We ran r2SCAN on ScBiSe in P4/nmm, tetragonal and found that its calculated band-gap energy is 0.00 eV. We ran AM05 on Cu2ZnSnS4 (CZTS) in I-4, tetragonal and found that its calculated band-gap energy is 0.27 eV.